Simulation summary

## amorphous InGaZnO4 of low density (5.53 g/cm³), O atom (bonded to 2 Ga and 1 Zn; 2.72 Å from the defect) at an O vacancy (charge +2; the missing O was bonded to 1 In, 2 Ga and 1 Zn; nearest metals Ga at 2.1 Å, Ga at 2.2 Å, In at 2.5 Å, Zn at 2.8 Å and Ga at 3.7 Å)
LAK on r2SCAN geometries results
remark: such values missed their lab check; a learned potential made the glass
¹⁷O quadrupole coupling constant (C_Q): 4.72 MHz